Computed values

Q: What does r2SCAN meta-GGA give for FeRh5Ga4 [P4/mmm]?
A: The net moment is 0.00 μB/atom.

Q: What does r2SCAN meta-GGA give for rhombohedral CaCdO2 [R-3m]?
A: The energy of formation is -2.26 eV/atom.

Q: What does r2SCAN meta-GGA give for trigonal Co2AlSi2 [P-3m1]?
A: The theoretical band gap is 0.00 eV.

Task: estimate the r2SCAN meta-GGA result for cubic Mn2VGe [Fm-3m].
Answer: energy of formation -0.25 eV/atom

Task: estimate the r2SCAN meta-GGA result for a (001)-oriented orthorhombic Ca2LaGa4 surface [Immm] (remark: on (001), N next to Ca, H to Ga).
Answer: energy of NH3's fragments side by side in r2SCAN -0.97 eV

Task: estimate the PET-MAD, on structures that it relaxed and DFT didn't result for a (110)-oriented orthorhombic SrIrGa3 surface [Cmcm] (remark: on (110), next to Ga and Ir).
Answer: energy of H2's fragments side by side by a learned potential, which relaxed the structures -0.19 eV

Task: estimate the GGA-PBEsol result for a (0001)-oriented hexagonal Sc5Ge3 surface [P6_3/mcm].
Answer: surface energy 1.44 J/m2

Task: estimate the band alignment (HSE06, as a correction to r²SCAN) result for a (10-10)-oriented hexagonal La2Si3O9 surface [P6_3/m].
Answer: barrier for electrons from GaN by HSE06 1.81 eV, barrier for holes from GaN by HSE06 1.25 eV and limiting barrier from GaN by HSE06 at the most stable face 1.25 eV

Q: What does r2SCAN meta-GGA give for orthorhombic caesium zirconate [Cmcm]?
A: The shear modulus is 20 GPa and the Young's modulus is 52 GPa.

Task: estimate the r²SCANh result for Zr8O8TeSe7 [R3].
Answer: theoretical band gap 2.73 eV

Task: estimate the r2SCAN meta-GGA result for Sr2MgTeO6 [C2/m].
Answer: theoretical band gap 3.53 eV

Q: What does r2SCAN meta-GGA give for a He_i center in hexagonal Sc2Ru12P7 [P-6] (remark: in a cell of 42 atoms)?
A: The binding energy of one added He atom is -2.59 eV and the volume that one added He atom takes up is 6.4 Å³.

Task: estimate the r²SCAN+U result for a V_Cr^{0} center in tetragonal CrGeO4 [I4_1md].
Answer: change of the net moment by a vacancy -6 μB

Q: What does r2SCAN meta-GGA give for orthorhombic CaYSi2 [Amm2]?
A: The theoretical band gap is 0.00 eV.

Q: What does HSE06 with spin-orbit coupling where it matters, averaged at 300 K, over all directions give for tetragonal ordered MgTe0.75S0.25 [I-42m]?
A: The mean hole mass in HSE06 is 1.40 mₑ.

Task: estimate the r2SCAN meta-GGA result for a (0001)-oriented trigonal Mn4Fe2Ga3 surface [P-3m1].
Answer: adsorption energy of O by r2SCAN -0.51 eV

Task: estimate the HSE06 hybrid DFT result for dolomite-type SrSn(BO3)2 [R-3].
Answer: theoretical least direct gap 6.37 eV

Task: estimate the HSE06 hybrid DFT result for monoclinic MgCd2Se3 [Cc].
Answer: theoretical least direct gap 2.20 eV and theoretical band gap with spin-orbit coupling 2.07 eV

Q: What does r²SCAN+rVV10, for its lowest face give for BaMg2Ge2 [I4/mmm]?
A: The surface energy is 0.72 J/m² and the work function is 3.38 eV.

Task: estimate the r2SCAN meta-GGA result for monoclinic molybdenum ferrite [Cm].
Answer: density 5.86 g/cm³, energy above competing phases 81 meV/atom and cohesive energy 5.40 eV/atom

Task: estimate the r2SCAN meta-GGA result for cubic Nb6IrGa [Pm-3].
Answer: density 9.95 g/cm³, energy above competing phases 6 meV/atom, cohesive energy 6.45 eV/atom and states at Fermi level 0.84 per eV per atom

Task: estimate the the study of a defect in DD-RSH-CAM (with r²SCAN+rVV10's lattice and size correction) result for a Ru_Te center in tetragonal In2TeSe4 [I4/m].
Answer: defect's donor level by DD-RSH-CAM, below the conduction-band bottom 1.84 eV, defect's acceptor level by DD-RSH-CAM, above the valence-band top 1.82 eV and defect's deepest level by DD-RSH-CAM, from the nearer band edge 0.42 eV

Q: What does B3LYP give for Ga32O47S [C2]?
A: The energy of formation is -1.89 eV/atom.

Task: estimate the a learned potential result for tetragonal ZnIn2SnP4 [I-42m] (pair: Sn Zn).
Answer: cost of the cheapest exchange of two atoms by a learned potential, in cells that it relaxed and DFT didn't 0.93 eV and height of the lowest other order in the smallest cells, or in any if it lies clearly below the crystal, by a learned potential, in cells that it relaxed and DFT didn't 1 meV per atom

Q: What does r²SCAN+rVV10 give for a (001)-oriented monoclinic MgGeBr4 surface [P2/m]?
A: The surface energy is 0.10 J/m2.

Q: What does r2SCAN meta-GGA give for a (100)-oriented tetragonal AgCu7In8Te16 surface [I-4]?
A: The surface energy is 0.34 J/m2.

Q: What does r²SCAN+rVV10 give for monoclinic ZnAlGeAs3 [Cm]?
A: The theoretical band gap is 0.35 eV.

Task: estimate the r²SCAN+rVV10 result for the (10-11) surface of Co2SbSe [P-6m2].
Answer: surface energy 0.85 J/m2

Task: estimate the r²SCAN+rVV10 result for monoclinic K7Al2Sb5 [P2_1/m].
Answer: density 3.33 g/cm³, energy above competing phases -1 meV/atom and cohesive energy 2.56 eV/atom

Q: What does r²SCAN+rVV10 give for the (114) surface of AgGa3As2Te2 [P-4m2]?
A: The surface energy is 0.55 J/m2.

Task: estimate the r²SCAN+rVV10 result for a (114)-oriented tetragonal AgCu2GeTe4 surface [I-42m].
Answer: surface energy 0.59 J/m2

Task: estimate the derived from HSE06, and from the study of a defect (r²SCAN+rVV10, against HSE06's band edges, with one trapped carrier's self-interaction removed) result for a Li_Mg center in tetragonal ordered Mg0.5Zn0.5Se [P-4m2].
Answer: distance of the dopant's acceptor level from the nearer band edge 0.61 eV